Computed values

| Formula | Space group | System | Method | Remark | VBM depth below vacuum [eV] |
|---|---|---|---|---|---|
| pyrite-type RuSe2 (1 1 1) surface | - | terminated by 3 Se over Se, from the bulk band edges | HSE06 hybrid DFT | - | 6.5 |
| BiCoSeO6 | P-31c | (10-10) surface, ending in Co (out of CoSe) over half a plane of O, half a plane of O, Se (out of CoSe) and Bi2O4, from the bulk band edges | r²SCAN+U | - | 6.7 |
| Si2BP | I-42d | (112) surface, ending in Si over Si and BP, from the bulk band edges | HSE06 hybrid DFT | - | 5.7 |
| orthorhombic Ca5Se4S (0 0 1) surface | Immm, #71 | terminated by a half-occupied layer of CaSe over CaS, from the bulk band edges | r²SCAN+rVV10 | - | 5.0 |
| 4H-BaSrMn2O6 (10-11) surface | - | terminated by O (out of BaO3) over Sr, from the bulk band edges | HSE06 hybrid DFT | - | 6.2 |
| CoTi2O2(PO4)2 | P21/c | (10-1) surface, ending in O over O, O, half a plane of P, O, O and Ti, from the bulk band edges | r²SCAN+U | - | 8.9 |
| monoclinic Sb2AsSe2 (2 0 -1) surface | C2/m, #12 | terminated by Sb over SbAsSe, from the bulk band edges | HSE06 hybrid DFT | - | 4.4 |
| In3CrF6 | R-3 | (01-12) surface, ending in In over F, from the bulk band edges | HSE06 hybrid DFT | - | 5.0 |
| orthorhombic Mg3VO4 (2 4 1) surface | Cmmm, #65 | terminated by Mg3VO4 over Mg3VO4, from the bulk band edges | r²SCAN+U | - | 3.8 |
| Sr2RhF7 | P21/c | (102) surface, ending in 4 F over F, from the bulk band edges | HSE06 hybrid DFT | - | 8.2 |
| LaInTeO6 | P312 | (11-22) surface, ending in O over O, from the bulk band edges | HSE06 hybrid DFT | - | 8.2 |
| orthorhombic Na2Mg2FeH8 (0 1 0) surface | Pbam, #55 | terminated by H over NaH, from the bulk band edges | r2SCAN meta-GGA | - | 4.0 |
| rhombohedral ZrNb3(PO4)6 (10-14) surface | R3, #146 | terminated by ZrNbO4 over O, from the bulk band edges | HSE06 hybrid DFT | - | 5.2 |
| rhombohedral Ho7PtI12 (10-10) surface | R-3, #148 | terminated by I over I, I, Ho, I, Ho, I, I, Ho and HoPt, from the bulk band edges | r²SCAN+rVV10 | 4f levels left out | 3.7 |
| orthorhombic SnWO4 (0 1 0) surface | Pnna, #52 | terminated by a half-occupied layer of Sn over O, from the bulk band edges | HSE06 hybrid DFT | - | 5.5 |
| monoclinic Ba2SrTeO6 (2 0 -1) surface | C2/m, #12 | terminated by a half-occupied layer of Sr over BaO2, from the bulk band edges | HSE06 hybrid DFT | - | 4.0 |